DFT results

We ran RPBE on a single Cu adatom on Cu(100) with Mn in a quarter of its top layer (remark: not checked against measurements; the added element's arrangement is assumed) and found that its lowest hopping diffusion barrier is 0.475 eV and its activation energy for adatom exchange with a surface atom is 0.802 eV.
We ran RPBE on a single Cu atom adsorbed on a pseudomorphic Ta bilayer on W(110) (remark: not checked against measurements; the added element's arrangement is assumed) and found that its lowest hopping diffusion barrier is 0.264 eV.
We ran RPBE on a lone Zr ad-atom on Mo(110) (remark: the same calculation in r2SCAN+rVV10 missed its lab check on barriers) and found that its lowest hopping diffusion barrier is 0.272 eV.
When one Mo adatom on Cl/Si(100)-(2×1) with Cl–Si–Si–Cl dimers is calculated with PBEsol (remark: the same calculation in r2SCAN+rVV10 missed its lab check on barriers; the adatom is metastable, as it's lower once it enters or rearranges the surface; it may sink or react before it hops; it lies within the top layers, so is no ordinary adatom; assumes that the spin changes freely along the path), the lowest hopping diffusion barrier is 1.682 eV and the hopping diffusion barrier E_hop along the next-easiest direction after the easiest is 1.749 eV.
We ran PBEsol on a single adsorbed Ir atom on Ir(111) with N coadsorbed at 0.25 ML (remark: not checked against measurements; the added element's arrangement is assumed) and found that its lowest hopping diffusion barrier is 0.869 eV.
We ran PBEsol on a single Cu adatom on one pseudomorphic layer of Ir grown on Rh(111) (remark: not checked against measurements; the added element's arrangement is assumed) and found that its lowest hopping diffusion barrier is 0.154 eV.
When a single W adatom on monolayer WS2 is calculated with HSE06//r2SCAN+rVV10 (remark: the same calculation in r2SCAN+rVV10 missed its lab check on barriers; the adatom is metastable, as it's lower once it enters or rearranges the surface), the lowest hopping diffusion barrier is 0.247 eV.
We ran rev-vdW-DF2 on a single Ru adatom on clean ZrN(100) (remark: the same calculation in r2SCAN+rVV10 missed its lab check on barriers; the program warned about an electronic state) and found that its lowest hopping diffusion barrier is 1.190 eV.
When a single Cu adatom on one layer of pseudomorphic Mo on Ru(0001) is calculated with r2SCAN+rVV10 (remark: not checked against measurements; the added element's arrangement is assumed), the lowest hopping diffusion barrier is 0.078 eV.
We ran RPBE on a single Pd adatom on Pt(110) (remark: the same calculation in r2SCAN+rVV10 missed its lab check on barriers) and found that its lowest hopping diffusion barrier is 0.630 eV, its hopping diffusion barrier E_hop along the next-easiest direction after the easiest is 1.112 eV and its activation energy for adatom exchange with a surface atom is 0.805 eV.
When a single Cu adatom on Cr-substituted Co(0001) (Cr in 1/4 of the top layer) is calculated with r2SCAN+rVV10 (remark: not checked against measurements; the added element's arrangement is assumed), the lowest hopping diffusion barrier is 0.482 eV.
We ran r2SCAN+rVV10 on a single Mo adatom on Au-substituted Ta(110) (Au in 1/4 of the top layer) (remark: not checked against measurements; the added element's arrangement is assumed) and found that its lowest hopping diffusion barrier is 1.295 eV and its activation energy for adatom exchange with a surface atom is 1.113 eV.
We ran RPBE on a single Cu adatom on clean RuO2(110) (remark: the same calculation in r2SCAN+rVV10 missed its lab check on barriers; the slab's magnetism may be an artefact) and found that its lowest hopping diffusion barrier is 0.217 eV and its hopping diffusion barrier E_hop along the next-easiest direction after the easiest is 0.722 eV.
When a single Ga adatom on clean GaN(10-10) is calculated with PBEsol (remark: the same calculation in r2SCAN+rVV10 missed its lab check on barriers), the lowest hopping diffusion barrier is 0.301 eV and the hopping diffusion barrier E_hop along the next-easiest direction after the easiest is 0.989 eV.
We ran rev-vdW-DF2 on a single F adatom on monolayer MoS2 (remark: the same calculation in r2SCAN+rVV10 missed its lab check on barriers) and found that its lowest hopping diffusion barrier is 0.477 eV.
When a single Ru adatom on monolayer 1T-HfS2 is calculated with HSE06//r2SCAN+rVV10 (remark: the same calculation in r2SCAN+rVV10 missed its lab check on barriers), the lowest hopping diffusion barrier is 1.263 eV.
When a single Co adatom on Ni(111) with both in-plane lattice constants reduced by 1.5% is calculated with r2SCAN+rVV10 (remark: not checked against measurements), the lowest hopping diffusion barrier is 0.063 eV.
We ran PBEsol on a lone O ad-atom on Pd(111) (remark: the same calculation in r2SCAN+rVV10 missed its lab check on barriers) and found that its lowest hopping diffusion barrier is 0.609 eV.
When a lone Ru ad-atom on Hf(0001) is calculated with RPBE (remark: the same calculation in r2SCAN+rVV10 missed its lab check on barriers; the slab's magnetism may be an artefact), the lowest hopping diffusion barrier is 0.290 eV.
When a single Ru adatom on monolayer WSe2 is calculated with HSE06//r2SCAN+rVV10 (remark: the same calculation in r2SCAN+rVV10 missed its lab check on barriers), the lowest hopping diffusion barrier is 0.739 eV.
We ran RPBE on a lone Ru ad-atom on Ag(110) (remark: the same calculation in r2SCAN+rVV10 missed its lab check on barriers; the adatom is metastable, as it's lower once it enters or rearranges the surface) and found that its lowest hopping diffusion barrier is 0.390 eV, its hopping diffusion barrier E_hop along the next-easiest direction after the easiest is 1.426 eV and its activation energy for adatom exchange with a surface atom is 0.248 eV.
We ran r2SCAN+rVV10 on a single Ru adatom on bare C54-TiSi2(001) (remark: this method missed its lab check on barriers; the adatom is metastable, as it's lower once it enters or rearranges the surface; it may sink or react before it hops; probably depends on the cell's size; the thin slab distorts; the surface is metastable, as it has a lower form) and found that its lowest hopping diffusion barrier is 0.499 eV and its hopping diffusion barrier E_hop along the next-easiest direction after the easiest is 0.536 eV.
We ran PBEsol on one Cu adatom on H/Ge(100)-(2×1) with H–Ge–Ge–H dimers (remark: the same calculation in r2SCAN+rVV10 missed its lab check on barriers; a lower route may have been missed; a lower site may have been missed; the adatom is metastable, as it's lower once it enters or rearranges the surface) and found that its lowest hopping diffusion barrier is 0.535 eV and its hopping diffusion barrier E_hop along the next-easiest direction after the easiest is 0.535 eV.
When a single Rh adatom on bare wurtzite ZnO(10-10) is calculated with PBEsol (remark: the same calculation in r2SCAN+rVV10 missed its lab check on barriers), the lowest hopping diffusion barrier is 0.387 eV and the hopping diffusion barrier E_hop along the next-easiest direction after the easiest is 0.979 eV.